monoclinic NiCo2Se4; DFT (PBEsol); density of electronic states g(E) within roughly 0.2 eV on either side of the Fermi level: 0.641 states/eV per atom
In4BiS3 (I4/mmm, #139), at 6 gigapascals; r2SCAN+D3(BJ)-ATM+SOC; density of electronic states g(E) within roughly 0.2 eV on either side of the Fermi level: 0.334 states/eV per atom
Ag2CuAlSe4 (I-4), +3.6% uniaxial strain along [001]; mTASK; density of electronic states g(E) within roughly 0.2 eV on either side of the Fermi level: 0.741 states/eV per atom
Ta2B (I4/mcm), +3% uniaxial strain along [100], other dimensions held; DFT (PBEsol); density of electronic states g(E) within roughly 0.2 eV on either side of the Fermi level: 0.486 states/eV per atom; strain energy: 18.48 meV atom⁻¹; stress along the uniaxial loading direction (positive for tension): 14.23 GPa
Y3ScGeBiTe2 (Pm); r2SCAN+SOC; density of electronic states g(E) within roughly 0.2 eV on either side of the Fermi level: 0.310 states/eV per atom
Mo3C2 (Cmcm, #63), in the Fe3C2 lattice; DFT (r2SCAN); density of electronic states g(E) within roughly 0.2 eV on either side of the Fermi level: 0.326 states/eV per atom; shear modulus (VRH average): 294.5 GPa; polycrystalline Young's modulus (Hill): 796.6 GPa; Poisson's ratio (Voigt–Reuss–Hill average): 0.353; longitudinal sound speed in the polycrystalline material: 10.40 km/s; speed of sound (shear waves, polycrystal): 4.964 km/s
Sr2ScRuO6 (P4/mmm); DFT (r2SCAN); density of electronic states g(E) within roughly 0.2 eV on either side of the Fermi level: 0.671 states/eV per atom
TiZr3Co4 (Pmmm); SCAN; density of electronic states g(E) within roughly 0.2 eV on either side of the Fermi level: 1.118 states/eV per atom
Cr3Si-type Ti3Pt; PBEsol+SOC; density of electronic states g(E) within roughly 0.2 eV on either side of the Fermi level: 1.281 states/eV per atom
Ca2Ni4AgSn3 (P-4m2, #115); r2SCAN+rVV10; density of electronic states g(E) within roughly 0.2 eV on either side of the Fermi level: 0.605 states/eV per atom
B11 TiCu, [110]–[001] shear strain: +0.75%; hybrid DFT (HSE06); density of electronic states g(E) within roughly 0.2 eV on either side of the Fermi level: 0.437 states/eV per atom; Fermi velocity averaged over the Fermi surface: 4.753 10⁵ m/s; strain energy: 0.241 meV atom⁻¹; shearing stress: 0.647 GPa
HfPt2Se3Te3 (P3m1, #156); optB88-vdW; density of electronic states g(E) within roughly 0.2 eV on either side of the Fermi level: 0.290 states/eV per atom
Mg2HfIn (P4/mmm, #123); SCAN+rVV10; density of electronic states g(E) within roughly 0.2 eV on either side of the Fermi level: 0.429 states/eV per atom; Fermi velocity averaged over the Fermi surface: 5.297 10⁵ m/s
CoCuAs (F-43m, #216); r2SCAN+rVV10; density of electronic states g(E) within roughly 0.2 eV on either side of the Fermi level: 0.859 states/eV per atom; Fermi velocity averaged over the Fermi surface: 4.391 10⁵ m/s
HfNbMn2 (P4/mmm, #123); MGGAC; density of electronic states g(E) within roughly 0.2 eV on either side of the Fermi level: 0.608 states/eV per atom; Fermi velocity averaged over the Fermi surface: 4.571 10⁵ m/s; spin polarization near EF: -49.43 %; largest atomic spin magnetic moment: 0.469 Bohr magnetons
WMoIr2Co4 (Amm2, #38); hybrid DFT (HSE06); density of electronic states g(E) within roughly 0.2 eV on either side of the Fermi level: 0.347 states/eV per atom; spin polarization near EF: 37.05 %; largest atomic spin magnetic moment: 1.976 Bohr magnetons
YRh2B2C (I4/mmm, #139), at 5 gigapascals; TM; density of electronic states g(E) within roughly 0.2 eV on either side of the Fermi level: 0.329 states/eV per atom
NbN (Fm-3m); hybrid DFT (HSE06) (remark: doubtful); density of electronic states g(E) within roughly 0.2 eV on either side of the Fermi level: 0.391 states/eV per atom
Ti2Rh (I4/mmm), +3% uniaxial strain along [001], other dimensions held; DFT (PBEsol); density of electronic states g(E) within roughly 0.2 eV on either side of the Fermi level: 0.477 states/eV per atom; Fermi velocity averaged over the Fermi surface: 4.097 10⁵ m/s; strain energy: 9.861 meV atom⁻¹; stress along the uniaxial loading direction (positive for tension): 6.816 GPa
Hf3Ta2N5 (C2/m, #12), +1.2% biaxial strain parallel to (001); DFT (r2SCAN); density of electronic states g(E) within roughly 0.2 eV on either side of the Fermi level: 0.277 states/eV per atom; strain energy: 5.563 meV atom⁻¹; average in-plane stress (σxx + σyy)/2 (tensile > 0): 6.642 GPa
Li3Ge (Fm-3m, #225); WC; density of electronic states g(E) within roughly 0.2 eV on either side of the Fermi level: 0.312 states/eV per atom; Fermi velocity averaged over the Fermi surface: 7.973 10⁵ m/s
WSn2S4Se2 (P-6m2, #187), in the WMo2S4Se2 lattice; optPBE-vdW; density of electronic states g(E) within roughly 0.2 eV on either side of the Fermi level: 0.206 states/eV per atom
LaIrPdSb2 (P4/nmm, #129), in the LaCoPdSb2 lattice; DFT (LDA); density of electronic states g(E) within roughly 0.2 eV on either side of the Fermi level: 0.396 states/eV per atom
Sb2GaP2As (I4mm, #107); DFT (PBEsol); density of electronic states g(E) within roughly 0.2 eV on either side of the Fermi level: 0.270 states/eV per atom
B19 WIr (Pmma), +2.4% uniaxial strain along [001]; DFT (LDA); density of electronic states g(E) within roughly 0.2 eV on either side of the Fermi level: 0.676 states/eV per atom
PdAu2InBi (P3m1, #156); DFT (PBEsol); density of electronic states g(E) within roughly 0.2 eV on either side of the Fermi level: 0.458 states/eV per atom
TaMo2 (Fd-3m); rMS-RPBEl; density of electronic states g(E) within roughly 0.2 eV on either side of the Fermi level: 1.034 states/eV per atom
NbSiSe (P4/nmm, #129), -0.8% biaxial strain parallel to (001); SOGGA; density of electronic states g(E) within roughly 0.2 eV on either side of the Fermi level: 0.446 states/eV per atom
Ag3PTe4 (P-43m, #215); DFT (LDA); density of electronic states g(E) within roughly 0.2 eV on either side of the Fermi level: 0.512 states/eV per atom
Ru2N (I41/amd, #141); hybrid DFT (HSE06); density of electronic states g(E) within roughly 0.2 eV on either side of the Fermi level: 0.806 states/eV per atom
Pd3FePt4 (P4/mmm, #123); optB88-vdW; density of electronic states g(E) within roughly 0.2 eV on either side of the Fermi level: 1.389 states/eV per atom; spin polarization near EF: -1.55 %; largest atomic spin magnetic moment: 3.009 Bohr magnetons
ScHfN (P-6m2), at 2.5 GPa; DFT (r2SCAN); density of electronic states g(E) within roughly 0.2 eV on either side of the Fermi level: 0.350 states/eV per atom